Computed values

Calculations on the surface reaction CH3CH2I(ads) → C2H5(ads) + I(ads) on Ru(0001) precovered with 1.9 ethylcyclopentadienyl groups per nm² (surface cell area 1.59 nm²) with RPBE//rev-vdW-DF2 (remark: the clean surface's cell may differ in width; further bonds break past the saddle) yield an energy of the transition state less that on the clean surface, both relative to the gas of 0.36 eV. With optB88-vdW//rev-vdW-DF2, we obtain for the reaction Ni(iPr-dad)2* → Ni(CH3CH(CH3)NCHCHNC(CH3)CH3)(iPr-dad)* + H* on Ni/Si-terminated NiSi(111) precovered with 0.6 iPr-dad per nm² (1.54 nm² cell, iPr-dad: 1,4-diisopropyl-1,4-diazabutadiene) (remark: the same calculation in rev-vdW-DF2 missed its lab check on clean surfaces' barriers; any barrier to entering the layer is left out) an energy of the transition state relative to the gas-phase reactant of -0.56 eV. Calculations on a 3-atom Co cluster on the hydroxylated m-HfO2 (-111) surface, with terminal and bridging OH coverages of 2.3 and 2.3 nm⁻² (most stable structure located, not reacted with the substrate) with rev-vdW-DF2 (remark: the same calculation in r2SCAN+rVV10 missed its lab check; rests on an intact structure that is metastable against reacting with the surface) yield a binding energy per atom against isolated adatoms (positive if bound) of 0.63 eV, an energy to detach one atom as an isolated adatom of 1.34 eV, an energy per atom relative to the bulk metal of 2.13 eV and a binding energy per atom against free atoms (positive if bound) of 3.04 eV. Calculations on Cl diffusion along the Σ3 (111)[1-10] symmetric tilt grain boundary in fcc Rh with RPBE (remark: the same calculation in r2SCAN missed its lab check) yield an activation energy including any defect formation (along [1-10]) of 2.11 eV, an activation energy including any defect formation (along [11-2]) of 2.11 eV, an activation energy in the easiest direction minus the bulk's of -0.48 eV and an activation energy in the easiest direction minus the bulk's, plus the segregation energy of -0.57 eV. Calculations on an O atom (neighbours Ga at 1.93 Å (which has 5 O), Ga at 1.94 Å (4 O), Ga at 1.97 Å (3 O), Zn at 2.25 Å (6 O); 2.79 Å from the defect) at an O vacancy holding one H (charge -1; as H on metal; the missing O was bonded to 3 Ga; nearest metals Ga at 1.6 Å, Ga at 1.7 Å, Ga at 2.1 Å, Ga at 3.2 Å and Ga at 3.6 Å) in amorphous GaZnO_x (Ga/Zn = 5/1) with r2SCAN ΔSCF (remark: not checked against measurements; a learned potential made the glass; metals trap two of the electrons; without the cell's charged background, about 0.2 eV higher per unit of positive charge) yield a core-level O 1s binding-energy shift (relative to its element's mean in the defect-free film) of 0.22 eV. Calculations on an N vacancy (charge +3; 3.4 Å into the GaN from the interface; nearest its centre are Ga at 2.4 Å, Ga at 2.4 Å and Ga at 2.4 Å) in a stack of SiO2 on GaN(1-100) with PBEsol on HSE06 geometries (remark: atoms' shifts narrowly missed their lab check; one small model of the interface) yield an initial-state Ga 2p binding-energy shift caused by the defect (one atom 2.4 Å from the defect's centre, the lower in value of 2 sorts there) of 1.94 eV, an initial-state Ga 2p binding-energy shift caused by the defect (mean over 2 atoms 2.4 Å from the defect's centre, the higher in value of 2 sorts there) of 2.08 eV, an initial-state Ga 2p binding-energy shift caused by the defect (one atom 2.8 Å from the defect's centre) of 1.80 eV, an initial-state N 1s binding-energy shift caused by the defect (mean over 4 atoms 3.2 Å from the defect's centre, the lower in value of 2 sorts there) of 1.36 eV, an initial-state N 1s binding-energy shift caused by the defect (mean over 4 atoms 3.2 Å from the defect's centre, the higher in value of 2 sorts there) of 1.49 eV and an initial-state Ga 2p binding-energy shift caused by the defect (one atom 3.2 Å from the defect's centre) of 1.35 eV. With HSE, we obtain for Rh on Mo's site in 2H-MoTe2 (P63/mmc) (remark: less sure for a partly filled d or f shell) a transition level above valence band (+1/0) of 0.28 eV, a transition level below conduction band (+1/0) of 0.93 eV, a transition level above valence band (0/-1) of 0.71 eV and a transition level below conduction band (0/-1) of 0.50 eV. Calculations on a Si atom (bonded to 1 F at 1.64 Å and 4 O at 1.68 to 1.74 Å; bonded to the added F; 2.4 Å into the amorphous SiO2 from the interface at the Si face (0001) of 4H-SiC) at a regular C-C bond with added F (charge -1; 0.2 Å into the 4H-SiC from the interface at the Si face (0001) of 4H-SiC) in a stack of SiO2 on the polar faces of 4H-SiC (model 4) with HSE06 ΔSCF (remark: atoms' shifts narrowly missed their lab check; one small model of the interface; the passivant doesn't stay bonded at the defect; the frozen core made Si's shifts 12% too large in test molecules; includes this model's interface dipole) yield a core-level Si 2p binding-energy shift (relative to the mean line inside the 4H-SiC without the defect) of 1.66 eV. Calculations on (Sc,Mo)-codoped Hf0.5Zr0.5O2 in the non-polar Pbcn phase, with Sc on 12.5% and Mo on 6.25% of cation sites (σ = 0, single SQS configuration, Hf13Zr13Sc4Mo2O64) with GGA-PBEsol (remark: not checked against measurements) yield a theoretical band gap (counting any defect levels) of 2.30 eV. Calculations on the reaction P=O + HCl → P(Cl)-OH of one molecule with one P=O bond in phosphosilicate glass with one P to eight Si (modelled as Si32P4O74) (at one 1.45 Å bond picked as typical, with the attacked P bonded to O at 1.45, O at 1.55, O at 1.55 and O at 1.59 Å, and the double bond's O to 1 P) with r2SCAN+rVV10 (remark: the glass is a bond-switching model) yield a zero-point correction to the energy of the molecule beside the bond before it reacts (relative to the free gas and the empty glass) of 0.06 eV and a zero-point correction to the reaction energy (from the free gas and the empty glass) of 0.17 eV. Calculations on a polar Pca2_1 Hf0.5Zr0.5O2(001) slab between the (110) faces of two molybdenum electrodes shorted together (8 cation planes, ordered alloy, bcc Mo in-plane strained to the film, abrupt interfaces and one domain, polarization from a cubic fluorite reference pointing toward the top interface, single H atom inserted between cation planes 1 and 2 from the bottom, one per 79 Å², neutral) with RPBE on r2SCAN+rVV10 geometries (remark: not checked against measurements) yield a formation energy of the added H (relative to H2 at 0 K, uncorrected) of 1.21 eV. With r2SCAN on r2SCAN+rVV10 geometries, we obtain for a C atom (bonded to 3 H and N; one of 4 alike) of intact adsorbed Mo(NtBu)2(NMe2)2 on a-SiO2 (4.1 F/nm²) (adsorbed at an areal density of 0.69/nm²) (remark: one small patch, and a learned potential made the glass; the surface is metastable, as it has a lower form) a Bader charge of C (ground state) of 0.34 e, a Bader charge of C (with the core hole, counting its charge) of -0.77 e, an adsorbate's gain of Bader electrons with the core hole (which overstates the charge transfer) of 0.04 and a range of the initial-state C 1s shifts over the like atoms (highest less lowest) of 0.48 eV. With GGA-PBEsol, we obtain for O diffusion along the coincidence interface of Ru(0001) with N-terminated WC-type TaN(0001) (matched at 16:13 surface cells, rotated by 13.9°, TaN strained by 2.2% and 2.2%) (remark: the same calculation in r2SCAN missed its lab check; an idealized interface) a segregation energy from its most stable site in bulk Ru (negative if bound) of -2.08 eV. Calculations on Sb₁ on hydroxylated α-Al2O3(0001) (15.3 bridging OH nm⁻²) (without surface reaction) with rev-vdW-DF2 (remark: the same calculation in r2SCAN+rVV10 missed its lab check) yield a binding energy against the free atom (positive if bound) of 0.61 eV. Calculations on tin-doped ZrO2 in the polar Pca2_1 phase, Sn on 6.25% of cation sites ((111) thin film under +2% biaxial strain, one quasirandom Zr30Sn2O64 supercell) with r²SCAN (remark: not checked against measurements) yield a theoretical band gap (counting any defect levels) of 4.30 eV. Calculations on an ordered monolayer of the carboxylic acid C7HF5O2 (R-COOH → RCOO* + H*, R = pentafluorophenyl, H* on a surface anion) on uncoated rutile-phase TiO2(110) (molecules packed at 2.09 per nm², 2 to a cell) with rev-vdW-DF2 (remark: this kind of calculation missed its lab check; sensitive to the slab's thickness) yield a monolayer thickness (from the uncoated surface's top atom to the molecules', not counting H) of 6.2 Å. Calculations on the gas-phase protolytic release of cyclopentadiene from CpTa(CO)4 by HCOOH, leaving Ta(HCOO)(CO)4 with ωB97M-V//ωB97X-D3(BJ) (remark: this method missed its lab check on transition metals' reaction enthalpies) yield a reaction enthalpy at 298 K of 84.0 kJ/mol, a Gibbs energy of reaction at 100 °C and 1 bar of 83.1 kJ/mol, a Gibbs energy of reaction at 200 °C and 1 bar of 82.7 kJ/mol, a Gibbs energy of reaction at 300 °C and 1 bar of 82.3 kJ/mol and a Gibbs energy of reaction at 400 °C and 1 bar of 81.9 kJ/mol. Calculations on Mg incorporated on the Hf sublattice next to a vacant O site in ordered Hf0.5Zr0.5O2 (Pc) (polar orthorhombic phase, Hf and Zr in alternate (001) planes, charge -1, spin 1/2, on the O site with 2 Hf and 1 Zr at a mean 2.11 Å, about C1 symmetry, nucleus: O with 2 Hf at 2.12 to 2.24 Å and 2 Zr at 2.15 to 2.23 Å, 2.23 Å from the atom with the most spin) with HSE yield a net p spin on the atom (in its PAW sphere) of 0.005 electrons. With r2SCAN with semicore states, we obtain for an In atom (bonded to 6 O at 2.10 to 2.61 Å) in non-crystalline In–Ga–Zn oxide with [In]:[Ga]:[Zn] = 2:3:1 (pristine, quenched model 7) (remark: such values missed their lab check, which had only other elements; a learned potential made the glass) a quadrupole coupling C_Q of ¹¹⁵In of 183 MHz. Calculations on the reaction PH2C(CH3)3(g) → PHC(CH3)3* + H* (dissociative adsorption; PHC(CH3)3 goes to the In atom and H to the P atom) at two top atoms that face each other across a trough (bare In and bare P) on InP(110) (clean surface) (1.47 nm² supercell) with transition-state theory on HSE06-D3(BJ)//r2SCAN+rVV10 (remark: r2SCAN+rVV10 missed its lab check on barriers) yield a log10 of the rate constant of crossing the barrier in s⁻¹ (from the adsorbed state, 400 °C) of 8.2, a log10 of the rate constant of crossing the barrier in s⁻¹ (from the adsorbed state, 550 °C) of 9.0 and a log10 of the rate constant of crossing the barrier in s⁻¹ (from the adsorbed state, 700 °C) of 9.6. Calculations on the etch step (*N)2(*NH)Si(NH2) + HF(g) + H2O(g) → (*N)(*NH)SiF(NH2) + *NH + H2O(g) (HF breaking the Si-N back bond (to *N), with H2O as the proton's relay) on beta-Si3N4 (0001) surface bearing 6.0 NH2 and 6.0 NH per nm² (1.50 nm² surface cell) with r2SCAN+rVV10 yield a zero-point correction to the activation barrier (from the adsorbed state) of 0.05 eV, a zero-point correction to the transition-state energy (relative to the separated reactants) of 0.23 eV, a zero-point correction to the co-adsorption energy of both molecules before reaction of 0.18 eV and a zero-point correction to the reaction energy (from the separated reactants to the separated products) of 0.16 eV. Calculations on Mg incorporated on the Si sublattice next to S incorporated on the C sublattice in 4H-silicon carbide (P6_3mc) (4H polytype, charge +1, C3v symmetry, local vibrational mode: the highest of 2, mostly of atoms other than the defect's Mg, 2-fold degenerate, in a phonon gap) with r²SCAN yield a share of the mode's kinetic energy (on a C 2.04 Å from the defect's Mg) of 0.23, a share of the mode's kinetic energy (on a C 2.57 Å from the defect's Mg) of 0.17, a share of the mode's kinetic energy (on a C 2.02 Å from the defect's Mg) of 0.16, a share of the mode's kinetic energy (on a C 2.07 Å from the defect's Mg) of 0.09, a share of the mode's kinetic energy (on the defect's Mg) of 0.07 and a share of the mode's kinetic energy (on a nearby Si) of 0.05. Calculations on SiH2Cl2(ads) → SiHCl2(ads) + H(ads) on Me-amd-precovered (3.2 nm⁻²) Co/Si-terminated CoSi(100) (1.56 nm² cell, Me-amd: N,N'-dimethylacetamidinate) with r2SCAN+rVV10//rev-vdW-DF2 (remark: not checked against measurements; it may split as it lands; the layer rearranges into a lower form than its reference; the layer has a lower arrangement that the search missed; the slab's lower magnetic state isn't used) yield a reaction energy (each species adsorbed separately) of -0.73 eV. With harmonic transition-state theory on RPBE//rev-vdW-DF2, we obtain for the reaction N2O* → N2* + O* on Ir(111) precovered with 1.9 hfac per nm² (1.61 nm² cell, hfac: hexafluoroacetylacetonate) (remark: the reactant is unbound in this method, so this means little) a log10 of the forward rate constant in s⁻¹ (200 °C) of 13.0, a log10 of the forward rate constant in s⁻¹ (300 °C) of 13.1 and a log10 of the forward rate constant in s⁻¹ (400 °C) of 13.1. Calculations on beryllium interstitial in amorphous W64B20N16 (largest-void insertion with ionic relaxation, mean of the per-site values) with PBEsol on r2SCAN geometries (remark: not checked against measurements; a learned potential made the glass) yield a solution energy (against bulk Be) of -0.42 eV. Calculations on F on O's site in amorphous In-Ga oxide (In:Ga = 1:5) (mean over sites) with DD-PBE0 (remark: a learned potential made the glass; not checked against measurements) yield a Fermi level, counted upwards from the conduction band minimum, at which the ion takes two electrons and parts into a neutral O vacancy and a distant ion (charge +1) of -0.07 eV. With PBEsol on HSE06 geometries, we obtain for Li incorporated on the Ga sublattice next to Mn incorporated on the Ga sublattice in gallium nitride (charge -2, spin 2, about Cs symmetry, nucleus: Mn with 4 N at 1.85 to 2.04 Å, part of the defect and with the most spin) (remark: not checked against measurements) a quadrupole coupling eQVzz/h of ⁵⁵Mn of -4.25 MHz. Calculations on Mn incorporated on the Al sublattice in Al3YN4 (Cm) (alloy with ordered site occupancy, 2a crystallographic site with 4 adjacent nitrogen atoms, 1.95 Å away on average) with r²SCAN yield a distance from the Mn atom to its nearest neighbour, N (charge +3) of 1.74 Å, a displacement of the Mn atom from the lattice site (charge +3) of 0.18 Å, a distance from the Mn atom to its nearest neighbour, N (charge +1) of 1.79 Å, a displacement of the Mn atom from the lattice site (charge +1) of 0.07 Å, a distance from the Mn atom to its nearest neighbour, N (charge 0) of 1.86 Å and a displacement of the Mn atom from the lattice site (charge 0) of 0.09 Å. Calculations on the etch step F2(g) → F (on the site's neighbour Si) + F (on the site's own Si), with the surface's Si-Si (the named bond) parted (the first reaction of F2 near the Si-Si back bond of (*GeH)(*Si)2SiH) on Si0.5Ge0.5(100)(2×1) with two H per dimer (one on each atom) (near the site: one Si that starts bonded to Si at 2.35, Si at 2.36, Si at 2.40 and Ge at 2.41 Å, 1.22 nm² cell) with r2SCAN+rVV10 (remark: one random arrangement of the alloy) yield a zero-point correction to the reaction energy (from the separated reactants to the product) of 0.08 eV. Calculations on vanadium incorporated on the La sublattice in A-type lanthana (charge 0, spin 1, about C3v symmetry, nucleus: V with 4 O at 1.91 to 1.97 Å, part of the defect and with the most spin) with DD-PBE0 on HSE06 geometries (remark: not checked against measurements) yield a quadrupole coupling eQVzz/h of ⁵¹V of 1.37 MHz. Calculations on layered hexagonal GaN co-doped with 25 cat% Be and 25 cat% Si, held flat (σ = 0, single SQS configuration, Ga24Be12Si12N48) with r2SCAN+rVV10 (remark: not checked against measurements) yield a lattice constant a of 3.109 Å and a lattice constant c of 4.737 Å. With r2SCAN + T-matrix and Boltzmann transport, we obtain for W incorporated on the Al sublattice in aluminum nitride (net charge +2, 1 unpaired e⁻, 1E20 defects/cc, free-carrier scattering omitted) (remark: this method missed its lab check on dopants that give free carriers; leaves out scattering by the defect's spin or reorientation; the force constants are rough) a mean phonon-defect scattering rate from the mass change alone (2 THz) of 7.1 ns⁻¹, a mean phonon-defect scattering rate from the mass change alone (3 THz) of 120 ns⁻¹, a mean phonon-defect scattering rate from the mass change alone (4 THz) of 550 ns⁻¹, a mean phonon-defect scattering rate from the mass change alone (6 THz) of 89 ns⁻¹, a mean phonon-defect scattering rate from the mass change alone (8 THz) of 56 ns⁻¹ and a mean phonon-defect scattering rate from the mass change alone (12 THz) of 76 ns⁻¹.